* H/Si(100)-(2×1) at 1 ML coverage (one H on each dimerized Si), gain peak (mostly the C-C stretch of CH bonded to two C and Hf) in the infrared difference spectrum (after less before, reacting groups only, field normal to the surface, 20 cm-1 line width) of the step Si-H* + Hf(MeCp)2Me(OMe) → Si-Hf(MeCp)2(OMe)* + CH4, lateral cell size 1.2 nm²: r2SCAN+rVV10 (remark: not checked against measurements; the product may have lower forms) IR intensity gain per cell, expressed as a single line of equal peak height 5.6 km/mol
* HfO2-on-silicon system with (001) substrate orientation, Si atom (bonded to 1 O at 1.66 Å, 1 N at 1.73 Å and 2 Si at 2.33 to 2.37 Å; bonded to the added N; 0.6 Å into the Si from the interface) at a Si dangling bond (backed by two Si and one O) with added NH2 (charge 0; 0.4 Å into the amorphous HfO2 from the interface) in a stack: HSE06 (remark: one small model of the interface) q_IAO(Si) in the ground state 0.98 e
* BN (boron nitride) (P63mc), WZ, [2-1-10] tension, other σij = 0: r²SCAN smallest Christoffel matrix eigenvalue ρv² over all directions at 10% tensile strain 260.5 GPa, smallest Christoffel matrix eigenvalue ρv² over all directions at 15% tensile strain 70.2 GPa
* amorphous In-Ga oxide (In:Ga = 1:5), O atom (bonded to 3 Ga; 3.16 Å from the defect) at an O vacancy holding one H (charge +1; as H on metal; the missing O was bonded to 3 Ga; nearest metals Ga at 2.0 Å, Ga at 2.1 Å, Ga at 2.2 Å, In at 3.5 Å and In at 3.7 Å): r²SCAN (remark: not checked against measurements; a learned potential made the glass; without the cell's charged background, about 0.2 eV higher per unit of positive charge; with the core hole its sign may differ) O 1s binding energy shift in the initial-state approximation, relative to the O mean in the pristine film 0.27 eV, initial-state O 1s core-level shift (CLS) from the same atom's binding energy in the pristine structure 0.22 eV
* α-cristobalite SiO2(101) with 4.9 NH2 per nm², etch step (*O)3SiF + HF(g) + NH3(g) → (*O)2SiF2 + *OH + NH3(g) (HF breaking the Si-O back bond, with NH3 as the proton's relay), 1.63 nm² cell: r2SCAN+rVV10 (remark: this method missed its lab check on barriers; a better way to the gas may need less; the surface is metastable, as it has a lower form) overall reaction barrier, taken as the greatest climb from any state to a later one on the energy profile including desorption 1.25 eV
* amorphous In-Ga-Zn-O (In:Ga:Zn = 2:3:1), Zn atom (bonded to 5 O at 1.99 to 2.12 Å), sample 3, generated by quenching, no defect introduced: HSE06 on r2SCAN geometries (remark: such values missed their lab check; a learned potential made the glass) C_Q(⁶⁷Zn) 20.9 MHz
* SiMe4 adsorbed on fluorinated bixbyite In2O3(111), with 3.4 bridging F per nm², coverage 0.56 per nm², intact: r2SCAN+rVV10 Bader charge on the adsorbate (net, positive for electron loss) 0.07 e, change in vacuum level on adsorption -0.41 eV
* the reaction Ir(CH2CHCH2)(CO)3* + O* → Ir(CH2CHCH2)(CO)2* + CO2* on Ir(211): optB88-vdW//rev-vdW-DF2 (remark: the same calculation in rev-vdW-DF2 missed its lab check) E_act vs. separately adsorbed reactants 0.83 eV
* theta-alumina, Hf-H pair (Hf(Al)–H(i)), energetically preferred configuration in each charge state: DD-r2SCAN (remark: the pair may not be bound; not checked against measurements) (0/2+) transition level above the valence band 4.58 eV, pressure dependence of the (+2/0) level above EV, d(ET − EV)/dP -2 meV/GPa, linear pressure coefficient of E_CBM − ε(+2/0) 47 meV/GPa
* Si-Si bond cleavage in Si(OH)3-SiH2F (a cluster model of silicon) by OH⁻ in aqueous solution, 3 added explicit waters, c(etchant) = 1 mol/L, along the associative path: ωB97M-V/C-PCM//B3LYP-D4 (remark: this method missed its lab check) G(reactant complex) − G(separated reactants) at 25 °C -25.8 kJ/mol, Gibbs free energy of the first transition state (Si-O bond formation and H transfer) relative to the separated reactants at 25 °C 21.1 kJ/mol, G(first intermediate, adduct) − G(separated reactants) at 25 °C -5.4 kJ/mol, G(TS2) − G(separated reactants) for the Si–Si bond-breaking step at 25 °C 7.7 kJ/mol, ΔG(IM2) relative to isolated reactants (bond cleaved, new group on central atom, T = 25 °C) -40.2 kJ/mol, free energy of the H-transfer transition state TS3 relative to the isolated reactants at 25 °C -33.2 kJ/mol
* amorphous In-Ga-Zn-O (In:Ga:Zn = 10:1:1), In atom (bonded to 5 O; 2.97 Å from the defect) at an O vacancy (charge +2; the missing O was bonded to 4 In; nearest metals In at 2.1 Å, In at 2.2 Å, In at 2.5 Å, In at 2.7 Å and In at 3.0 Å): HSE06 on r2SCAN geometries (remark: such values missed their lab check, which had only other elements; a learned potential made the glass; includes a lasting rearrangement of the glass) ¹¹⁵In nuclear quadrupole coupling constant (C_Q) 273 MHz
* As2Se3 in non-crystalline form, one He atom, static, min.-energy site, 1 cell, d(center–nearest atom) = 2.98 Å in pristine glass, min. contact d(He···Se) = 3.08 Å: r2SCAN+rVV10 (remark: a learned potential made the glass) He Bader charge -0.02 e, largest atomic displacement u_max (glass atoms only) 0.11 angstrom, glass strain energy 0.01 eV
* baddeleyite-type hafnium oxide, Ca-vacancy pair (CaHf–VO), charge +1, spin 1/2, on the O site with 3 Hf at a mean 2.08 Å, about C1 symmetry, nucleus: O with 2 Hf at 1.98 to 2.06 Å and 1 Ca at 2.25 Å, 2.81 Å from the atom with the most spin: HSE06 (remark: this charge is never the stable one) p-orbital spin population in the atom's PAW sphere 0.030 electrons
* F-terminated Ge(111) with one F per top-layer Ge atom, etch step Br2(g) → Br (on a further Ge) + Br (on a further Ge), with the surface's Ge-Ge and Ge-Ge parted, and Ge-F formed, and Ge-F parted (the first reaction of Br2 near the Ge-Ge back bond of (*Ge)GeF3; once the site has reacted with 2 F2), lateral cell area of 1.25 nm²: r2SCAN+rVV10 (remark: an adsorbed atom starts beneath the surface) ZPE correction to the activation energy from the adsorbed state -0.02 eV, ZPE correction to ETS (referenced to separated reactants) 0.00 eV, zero-point vibrational energy correction to the adsorption energy before reaction 0.02 eV, reaction ZPE change, ΔZPE_rxn (product minus separated reactants) 0.01 eV
* single Ge atom adsorbed on Co(0001): RPBE (remark: the same calculation in r2SCAN+rVV10 missed its lab check on barriers) activation energy for adatom hopping along the easiest direction 0.025 eV
* 2H-MoTe2 (space group P63/mmc) with I replacing 2.08% of the Te atoms (5.4×10²⁰ cm⁻³), non-SOC calculation, bulk layered phase, ordered array of charge-neutral dopants, undoped lattice constants from r2SCAN+rVV10: LAK on r2SCAN+rVV10 geometries (remark: not checked against measurements) free-electron count per dopant 1
* Ir atom inserted into amorphous HfO2, charge state +1, averaged over cells: r²SCAN (remark: a learned potential made the glass) glass strain energy at the top of the migration barrier 2.80 eV
* gas-phase formation of Nb(NH2)4F and HF from Nb(NH2)3F2 and NH3 by protonolysis: ωB97X-D3(BJ) d(Nb–N) of the new bond in the first product 1.99 angstrom, first-product Mayer bond order for the newly created Nb–N bond 1.09, Hirshfeld charge of Nb in the first product 0.91 e, H-F distance (new bond, second product) 0.93 angstrom, Mayer bond order of the second product's new hydrogen–fluorine bond 0.97
* monoclinic zirconia, Fe hopping between interstitial positions, path: the lowest for long-range travel within one plane, charge 0: r²SCAN (remark: not checked against measurements) barrier height for migration 2.21 eV, migration volume ΔVm = ∂Em/∂P 6.7 Å^3
* Al4Sb3As (P-43m), Mg interstitial defect (Mg(i)), alloy with an ordered atomic arrangement: HSE06 (remark: a further charge may be stable; a lower state may be missing; this method missed its lab check) highest stable charge state 2 e
* Ti (titanium) (P63/mmc), Pt_Ti at the unstable stacking fault along the 1/3[-12-10] slip path on (10-10): PBEsol on r2SCAN geometries (remark: not checked against measurements) E_seg at the site nearest the fault plane, negative for binding -0.072 eV, segregation energy at the lowest-energy site near the fault (negative = bound) -0.297 eV
* gas-phase silylation Ni(tmeda)Cl2 + SiHCl3 → Ni(SiCl3)(tmeda)Cl + HCl, tmeda: tetramethylethylenediamine: ωB97X-D3(BJ) H-Cl distance (new bond, second product) 1.28 angstrom, Mayer bond order of the second product's new hydrogen–chlorine bond 0.99
* a-GaZnO (Ga:Zn = 1:5), O atom (bonded to 3 Zn; 3.14 Å from the defect) at an O vacancy (charge 0; the missing O was bonded to 1 Ga and 3 Zn; nearest metals Zn at 1.6 Å, Ga at 1.6 Å, Zn at 2.4 Å, Zn at 2.4 Å and Ga at 3.2 Å): HSE06 on r2SCAN geometries (remark: such values missed their lab check; a learned potential made the glass) oxygen-17 quadrupolar coupling C_Q 4.12 MHz
* reaction Cu(hfac)2* + O* → Cu(hfac)* + CF3C(O)2CHC(CF3)O* on Cu(111), hfac: hexafluoroacetylacetonate: rev-vdW-DF2 (remark: this method missed its lab check; only an estimate, as no saddle converged) E_act vs. separately adsorbed reactants 0.78 eV